tetragonal ordered Fe3Ge0.5Sn0.5 in P4/mmm was studied in DFT (PBEsol), where its density equals 9.056 g/cm³, its mean nearest-neighbor separation equals 2.476 Å, its unit-cell parameter a equals 4.013 Å, its c lattice constant equals 5.993 Å and its mean Ge-site bond distance (CN = 8) equals 2.445 Å.
Within SevenNet-l3i5 (machine-learned potential), monoclinic KAgHgS2 in C2/m (ε_biax = +3% in the (010) plane, all other strains zero) is found to have a strain energy of 6.186 meV per atom and a mean in-plane stress σ∥ (positive = tensile) of 1.024 GPa.
Ga6AlP3As4 in Imm2 was studied in PET-MAD-S 1.6 (machine-learned potential) (remark: without LO-TO splitting), where its highest-frequency Γ mode without LO–TO splitting equals 396 cm^-1.
Within DFT (r2SCAN), orthorhombic ScTaC2 in Pmmn (uniaxially strained by -3% along [100], zero transverse strain) is found to have a mean nearest-neighbor separation of 2.201 Å, a shortest bond length from Sc to its first coordination sphere of 2.266 Å and a first-shell Sc bond distance (max.) of 2.316 Å.